Simulation summary

crystal	functional	remark	result
BiMo on an Al2O3 substrate	r2SCAN with HSE06 band edges	a learned potential made the glass; doubtful	Schottky barrier to the valence band 4.028 eV
crystalline Zr3NbN4 on a ZrO2 substrate	r2SCAN with HSE06 band edges	a learned potential made the glass; doubtful	Schottky barrier to the valence band 4.265 eV
amorphous Zn0.6Sc0.4O1.03N0.11 on GaN	r2SCAN with hybrid band edges	a learned potential made the glass	VBO (GaN relative to Zn0.6Sc0.4O1.03N0.11) 0.135 eV
crystalline MoNbC2 on a HfSiO4 substrate, with 2 O/nm² at the interface	r2SCAN with HSE06 band edges	a learned potential made the glass; doubtful	Schottky barrier to the valence band 2.97 eV
MoPt on amorphous SiO2	r2SCAN with HSE06 band edges	a learned potential made the glass; doubtful	Schottky barrier to the valence band 4.656 eV
Ge0.6Al0.4O1.8/4H-SiC gate stack	r2SCAN with hybrid band edges	a learned potential made the glass	VBO (4H-SiC relative to Ge0.6Al0.4O1.8) 3.322 eV
crystalline W3Cr on a ZrO2 substrate, with 4.5 O/nm² at the interface	r2SCAN with HSE06 band edges	a learned potential made the glass; doubtful	Schottky barrier to the valence band 3.68 eV
CrNi on amorphous HfSiO4	r2SCAN with HSE06 band edges	a learned potential made the glass; doubtful	Schottky barrier to the valence band 4.249 eV
Fe3Si on a ZrO2 substrate	r2SCAN with HSE06 band edges	a learned potential made the glass; doubtful	Schottky barrier to the valence band 3.644 eV
crystalline CuOs on amorphous Al2O3 with 7 O/nm² between them	r2SCAN with HSE06 band edges	a learned potential made the glass; doubtful	Schottky barrier to the valence band 2.451 eV
crystalline Ta3WN4 on a ZrO2 substrate	r2SCAN with HSE06 band edges	a learned potential made the glass; doubtful	Schottky barrier to the valence band 3.707 eV
NbRu on a SiO2 substrate	r2SCAN with HSE06 band edges	a learned potential made the glass; doubtful	Schottky barrier to the valence band 5.119 eV